When Ga5As4Sb (Cm) is calculated with HSEsol, the calculated maximum gap around the Fermi energy is 0.949 eV and the calculated HOMO-LUMO gap is 0.949 eV.
When the (11-20) surface of TiCrSb2 (P-3m1) (4.0 Å film) is calculated with r²SCAN (remark: doubtful), the work function φ is 5.17 eV.
When a (010)-oriented GaAlSb2 surface (Cm) (film thickness 5.5 Å) is calculated with PBEsol, the work function φ is 4.30 eV.
When TiV2Fe3 (P-3m1) is calculated with PET-OMat-S (machine-learned potential), the formation energy is -0.22 eV per atom.
When an isolated sheet of PbCdTe2 (R3m) (1L nanosheet) is calculated with PBE+D3(BJ) (remark: doubtful), the electron affinity is 4.58 eV.
We ran PBE on CsTlClI (P4mm) and found that its cell volume per atom is 48.3 Å^3/atom.
When SiSn (P-6m2) is calculated with PBE, the lattice parameter along the a axis is 4.273 Å, the unit cell dimension c is 7.050 Å, the density is 4.374 g/cm3, the average nearest-neighbor distance ⟨dNN⟩ is 2.504 Å and the smallest separation between two non-hydrogen atoms is 2.383 Å.
When a neutral missing Sc atom (VSc) in ScInGaN3 (Imm2) (30-atom simulation cell, -2.4% equibiaxial strain parallel to (001), a {001} plane of the underlying tetragonal lattice) is calculated with LDA, the calculated maximum gap around the Fermi energy is 0.733 eV and the calculated HOMO-LUMO gap is 0.213 eV.